When PbCd2S3 (Cc, no. 9) (P1 atomic arrangement) is calculated with RPBE, the average volume per atom is 30.2 Å^3/atom.